Computed values

With DD-PBE0, we obtain for O interstitial in amorphous InGaZnO4 (cooling rate 270 K/ps) (at a site where it rests at charge 0 as a peroxide ion, with O bonded to Ga at 1.84 Å, Zn at 2.01 Å, and O bonded to In at 2.13 Å) (remark: a learned potential made the glass; not checked against measurements, and a related check on crystals missed; a single hole may be bound too weakly; one site in one model; a lower form of another sort isn't counted) a charge-state transition level (-1/0) under the CBM of 1.15 eV, a charge-state transition level (-2/-1) under the CBM of 1.68 eV, a charge-state transition level (-1/0) referenced to the VBM of 2.14 eV and a charge-state transition level (-2/-1) referenced to the VBM of 1.61 eV.

Calculations on the Sn adatom defect in free-standing monolayer h-BN with r2SCAN+rVV10+SOC (remark: the conduction band edge is a weakly bound state; such values missed their lab check) yield a charge-state transition level (+1/+2) under the CBM of 6.99 eV, a charge-state transition level (0/+1) under the CBM of 4.43 eV and a charge-state transition level (-1/0) under the CBM of 0.90 eV.